First-principles data

At the HSE06 (relaxed in HSE06) + transition-state theory with r2SCAN prefactors level, interstitial H in amorphous InGaZnO4 of low density (5.24 g/cm³) (168-atom sample no. 5) (remark: a learned potential made the glass; the activation energy is too high, to judge by measurements) shows a log₁₀(D / cm² s⁻¹) at 100 °C for EF = E_CBM, including trapping at q = -1 of -15.8, a log₁₀(D / cm² s⁻¹) at 200 °C for EF = E_CBM, including trapping at q = -1 of -12.8, a log₁₀(D / cm² s⁻¹) at 300 °C for EF = E_CBM, including trapping at q = -1 of -11.0 and a log₁₀(D / cm² s⁻¹) at 400 °C for EF = E_CBM, including trapping at q = -1 of -9.7.